First-principles data

wurtzite GaN (P63mc), Ca on Ga's site next to interstitial Li, charge +1, spin 1/2, about Cs symmetry, nucleus: Ga with 4 N at 1.93 to 1.95 Å, 3.27 Å from the atom with the most spin; hybrid DFT (HSE06) (remark: the isotropic part lacks core polarization); gallium-69 contact hyperfine constant -9.38 MHz; axial hyperfine coupling constant b of ⁶⁹Ga (with A∥ = a + 2b) 0.56 MHz